Task: estimate the DD-r²SCAN result for the point defect Au_Ti in rutile (titania) (net magnetization 0 μB (q = +1), 1 μB (q = 0)) (remark: one charge is never the lowest (negative U); depends on the cell's size; a lower state was found).
Answer: offset ΔQ of the potential energy curve minima for charge states +1 and 0 2.06 amu^½ Å and peak atomic displacement for the +1/0 charge-state pair 0.14 Å

Q: What does HSE06 give for oxygen vacancy (V_O) close to the interface between amorphous La2O3 and amorphous SiO2 (at a depth of 4.0 Å in amorphous La2O3 from interface 2, 4-fold coordinated by La) (remark: one site in one model; the glass itself may hold the carrier; the defect moves or rebonds away from this site; not converged with the cell's size; a lower structure may be missing; this method missed its lab check; includes rebonding)?
A: The total mass-weighted displacement, +2/0 is 32.9 amu^½ Å.